the gas-phase dissociative ionization e⁻ + GeH(OMe) → GeH + OCH3⁺ (rearranged) + 2 e⁻ was studied in B2GP-PLYP-D3(BJ)//ωB97X-D3(BJ) (remark: not checked against measurements), where its thermochemical reaction threshold ΔE(0 K) equals 11.00 eV.